DFT results

compound, case, method, remark, intrinsic-atomic-orbital (IAO) charge of C (ground state) [e]
4H-SiC(112̄0)/SiO₂ interface structure, added C atom (bonded to 1 C at 1.26 Å and 2 Si at 1.89 Å; 7.3 Å into the 4H-SiC from the interface) at interstitial C (charge +2; 7.3 Å into the 4H-SiC from the interface) in a stack, hybrid DFT (HSE06), one small model of the interface, -0.30